Crystal, System, Method, Remark, "Energy of the passivation reaction with H2 and O2 molecules as atom reservoirs, Fermi level at the mid-gap of Si0.75Ge0.25, exothermic < 0 [eV]", Passivation reaction energy (negative if exothermic) from H2O (Fermi level at mid-gap of Si0.75Ge0.25) [eV]
O vacancy with added H and OH near the interface of SiO2 on Si0.75Ge0.25(001) strained to Si, "within Si0.75Ge0.25, 0.3 Å from interface no. 1", HSE06, one site in one model; a lower structure may be missing; not checked against measurements, -3.72, -1.11